First-principles data

gallium(III) arsenide (F-43m), biaxial tension, ε_xx = ε_yy, σ_zz = 0, z ⊥ (100) by r²SCAN -> E_strain at 12% biaxial strain 190.4 meV per atom, E_strain at 14% biaxial strain 246.9 meV per atom, E_strain at 16% biaxial strain 306.6 meV per atom, E_strain at 18% biaxial strain 368.0 meV per atom, E_strain at 20% biaxial strain 430.2 meV per atom, E_strain at 21.1% biaxial strain 463.3 meV per atom
aluminum nitride (P63mc), ordered Be-for-Al substitution (1 per 8 Al sites), wurtzite, charge-neutral Al7BeN8 supercell, space group P3m1, uniaxial tension along [0001], other stress components relaxed by r²SCAN -> strain energy at 11.2% tensile strain 106.5 meV per atom